Calculated properties

When the (100) surface of Ti3Sb (Pm-3n) (ending in half a plane of Ti over Ti2Sb) is calculated with DFT-r2SCAN, the μ_loc (topmost Ti atoms) is 1.26 μB. We ran DFT-r2SCAN on the marcasite-type CrSb2 (110) surface (Sb termination above Sb and 2 Cr) and found that its μ_loc (topmost Cr atoms) is 3.32 μB. We ran r2SCAN+U on the (010) surface of GeV2O4F2 (Pnma) (ending in F over VO) and found that its μ_loc (topmost V atoms) is 1.39 μB. We ran DFT-r2SCAN on the (001) surface of Sr2IrO4 (I4/mmm) (ending in O over Sr) and found that its μ_loc (topmost Ir atoms) is 0.41 μB. We ran DFT-r2SCAN on the TiMo3N4 (110) surface (Pm-3m, #221) (a half layer of Mo2N2 termination above TiMoN2) and found that its μ_loc (topmost Mo atoms) is 0.03 μB. When the Mn2Au (110) surface (I4/mmm, #139) (Mn2Au termination above Mn2Au) is calculated with DFT-r2SCAN, the μ_loc (topmost Mn atoms) is 4.15 μB. When the In7Cr9S24 (010) surface (Cm, #8) (In termination above 2 S, InCr2S4, 2 S, Cr and CrS) is calculated with DFT-r2SCAN, the μ_loc (topmost Cr atoms) is 2.58 μB. We ran DFT-r2SCAN on the SrCu3O4 (120) surface (Cmmm, #65) (SrCu3O4 termination above SrCu3O4) and found that its μ_loc (topmost Cu atoms) is 0.49 μB. We ran r2SCAN+rVV10 on the (111) surface of C22H24CuN4O4 (P-1) (ending in H over half a plane of H, half a plane of H and NH) and found that its μ_loc (topmost Cu atoms) is 0.65 μB. When the (100) surface of GdVO4 (I41/amd) (ending in O over GdVO2) is calculated with DFT-r2SCAN, the μ_loc (topmost Gd atoms) is 6.86 μB. We ran DFT-r2SCAN on the UPdGe (100) surface (Pnma, #62) (U termination above PdGe) and found that its μ_loc (topmost U atoms) is 2.64 μB. We ran DFT-r2SCAN on the GdBi2O4Cl (102) surface (P4/mmm, #123) (O termination above O and Bi) and found that its μ_loc (topmost Gd atoms) is 6.86 μB.